Within HSE, gold tin antimonide (Au$_{2}$SnSb) in P-6m2 (remark: doubtful: it includes the strain energy of another functional's geometry) is found to have an E$_{form}$ of -0.08 eV atom⁻¹.
Within HSE06+D3(BJ), monoclinic AsFI2 in Cm is found to have a cell volume per atom of 31.0 Å³ per atom.